Computed values

gaseous Cr(acac)2⁺, quartet, cation of: bis(acetylacetonato)chromium by ωB97X-D3(BJ) => central atom–ligand distance d(Cr–O) 1.860 Å, smallest oxygen–chromium–oxygen angle 91 degrees, widest O–Cr–O angle 122 degrees